Ca3Ir2Ga4 (C2/m); r2SCAN; field gradient Vzz (Ir): 16.3 ×10²¹ V/m²; field gradient's asymmetry (Ir): 0.05; quadrupole coupling size (Ir): 322 MHz; highest NQR line (Ir): 161 MHz
MgIrAuZn (Pmmm); r2SCAN; quadrupole coupling size (Ir): 195 MHz; highest NQR line (Ir): 102 MHz; field gradient Vzz (Au): 34.3 ×10²¹ V/m²; field gradient's asymmetry (Au): 0.07; quadrupole coupling size (Au): 453 MHz; highest NQR line (Au): 227 MHz
YOF (Pnma); r2SCAN; mean linear thermal expansion at 300 K: 8.9 ppm/K; mean linear thermal expansion from 300 to 1000 K: 10.1 ppm/K; fully quasi harmonic thermal expansion at 300 K: 9.3 ppm/K; mean Gruneisen parameter at 300 K: 1.36; thermal pressure at 300 K: 3.4 MPa/K; zero point swelling: 0.71 % of volume
Sr3BiMn2Ti2O12 (C2/m); r2SCAN+U shifted to the HSE06 gap; direct absorption at 589 nm: 32 per μm; efficiency of an ideal solar cell 0.5 μm thick by direct absorption: 19.4 %
cubic PtP2(100)/cubic Cu3NbS4(100) stack; r2SCAN+rVV10 with HSE06 band edges (remark: this method missed its lab check); valence offset (film less substrate): 0.47 eV
bixbyite scandium oxide, Mo interstitial; r2SCAN with HSE06 band edges (remark: further charges may be stable); zero phonon line (hole capture at charge +2): 2.89 eV
ramsdellite MnO2 (Pnma); r2SCAN; Neel temperature: 77 K; mean field temperature: 186 K; Curie Weiss temperature: -176 K; magnon bandwidth: 37 meV; fastest magnon speed: 8.7 km/s; slowest magnon speed: 1.7 km/s; vs measured: MnO2 (phase not stated): Néel temperature 94 K, Curie-Weiss temperature -480 K
CrVMoO7 (P-1), at 300 kelvin; r2SCAN+U; lattice thermal conductivity: 3.2 W/(m K); isotopically pure lattice thermal conductivity: 3.3 W/(m K); lattice thermal conductivity in 100 nm grains: 2.7 W/(m K); lattice thermal diffusivity: 1.5 mm²/s; heat capacity weighted anharmonic linewidth percent of frequency: 2.0
Sb(0001)–1L BiOBr interface; r2SCAN+rVV10 with HSE06 band edges (remark: this method failed a lab check: a barrier's change between two contacts, against spectra); electron barrier: -0.241 eV
LiBaAgGeS4 (I-4); r2SCAN; rms displacement at 298 K (Li, c): 0.178 Å; rms displacement at 298 K (Li, perpendicular to c): 0.134 Å; rms displacement at 298 K (Ag, c): 0.218 Å; rms displacement at 298 K (Ag, perpendicular to c): 0.139 Å; rms displacement at 298 K (Ba, c): 0.102 Å; rms displacement at 298 K (Ba, perpendicular to c): 0.108 Å
HfTi3O8 (P-1), Cr replacing Hf, at the defect's most favorable μ limit; r2SCAN with HSE06 band edges; formation energy with Fermi level at valence band top (charge +2): -1.56 eV; formation energy with Fermi level at valence band top (charge +1): -0.51 eV; formation energy with Fermi level at valence band top (charge 0): 0.82 eV; formation energy with Fermi level at valence band top (charge -1): 2.78 eV
barium zinc niobate (Ba3ZnNb2O9) (P-3m1), Co replacing Zn, at the defect's most favorable μ limit; r2SCAN with HSE06 band edges (remark: further charges may be stable); formation energy with Fermi level at valence band top (charge 0): 0.00 eV
ZrRu3B2 (P6/mmm), 99Ru Mössbauer spectrum; r2SCAN; quadrupole coupling (Ru): -0.55 mm/s; field gradient Vzz (Ru): -7.04 ×10²¹ V/m²; field gradient's asymmetry (Ru): 0.58
rutile tin dioxide, B interstitial; HSE06 (remark: further charges may be stable); transition level above valence band (+3/+2): 2.62 eV; transition level below conduction band (+3/+2): 0.22 eV; transition level above valence band (+2/+1): 2.74 eV; transition level below conduction band (+2/+1): 0.10 eV; transition level above valence band (+1/0): 2.81 eV; transition level below conduction band (+1/0): 0.03 eV
Cr2RuRh (Cm); r2SCAN; Curie temperature: 791 K
BaIr2Zn2 (I4/mmm), Ir-193 Moessbauer spectrometry; r2SCAN; quadrupole splitting (Ir): 1.32 mm/s; field gradient Vzz (Ir): 8.58 ×10²¹ V/m²; field gradient's asymmetry (Ir): 0.00
LiTiTe2 (P-3m1); r2SCAN + SOC; orbital moments (spins along c, Ti): -0.036 μB; orbital moments (spins along c, Te): 0.015 μB; orbital moments (spins along a, Te): 0.010 μB
Ca3La4Co2 (C2/m); r2SCAN; net magnetic moment: 0.00 μB/atom
Y2RhPt9 (P4/mmm); r2SCAN + SOC; orbital moments (spins along c, Rh): 0.029 μB; orbital moments (spins along a, Rh): 0.105 μB
Y4SnBi2 (I-42d); r2SCAN; spin wave stiffness: 1930 meV Å²; exchange stiffness: 7.6 pJ/m
strontium pyroborate (Sr2B2O5) (P21/c), p-type transport; HSE06 + SOC; highest power factor over relaxation time (900 K): 9.9 ×10¹⁰ W/(m K² s)
RbLi2Ga2(BO3)3 (P2/c), at 300 kelvin; r2SCAN; median free path (heat carriers): 11 nm; median lifetime (heat carriers): 4.7 ps
SrGd2F8 (C2/m); r2SCAN + SOC; orbital moments (spins along [−0.11 0 1], Gd): 0.014 μB; orbital moments (spins along b, Gd): 0.014 μB
ZrIrGa (Pnma), Ir-193 Moessbauer spectrometry; r2SCAN; quadrupole splitting (Ir): 4.00 mm/s; field gradient Vzz (Ir): 24.2 ×10²¹ V/m²; field gradient's asymmetry (Ir): 0.67
a-Co0.45Fe0.36Y0.19; r2SCAN (remark: a learned potential made the glass; the density missed its lab check); mean coordination by solid-angle shells: 12.125; mean bond length by solid-angle shells: 2.738 Å
LiFeP (P4/nmm); r2SCAN + SOC; magnetic anisotropy constant: 0.077 MJ/m³; magnetic anisotropy energy: 0.020 meV per magnetic atom
film of Zn(0001) on RuB2(210); r2SCAN+rVV10; work of adhesion (at most twice the metal's surface energy): 1.57 J/m²
YAM (YAM), N replacing O, 4e site at (0.11, 0.74, 0.54), most favorable growth conditions for the defect; r2SCAN with HSE06 band edges; formation energy with Fermi level at valence band top (charge +1): 0.43 eV
Y4Pt3Au (Pmm2); r2SCAN; field gradient Vzz (Au): 17.7 ×10²¹ V/m²; field gradient's asymmetry (Au): 0.80; quadrupole coupling size (Au): 235 MHz; highest NQR line (Au): 129 MHz
ZnIn2SnP4 (I-42m); r2SCAN; hole polaron mass: 0.47 m_e
Ca3AlN3 (P21/c), interstitial N, at the defect's most favorable μ limit; r2SCAN with HSE06 band edges (remark: further charges may be stable); formation energy with Fermi level at valence band top (charge +3): 0.53 eV; formation energy with Fermi level at valence band top (charge +2): 1.29 eV
PaPuCl5 (P21/m); r2SCAN+rVV10 shifted to the HSE06 gap; onset of direct absorption at 10 per μm: 0.88 eV